r2SCAN+rVV10 predicts that a loss peak (mostly the O-H stretch of weakly hydrogen-bonded OH bonded to Si; the higher in wavenumber of 2 such) in the infrared difference spectrum (after less before, reacting groups only, field normal to the surface, 20 cm-1 line width) of the step O-H* + Si(nPr)(OMe)3 → O-Si(OMe)3* + C3H8 on α-cristobalite SiO2(101) with 4.9 single silanols per nm² (1.6 nm² cell) (remark: such values missed their lab check in r2SCAN+rVV10; the product may have lower forms) has a harmonic normal-mode frequency of 3773 cm^-1.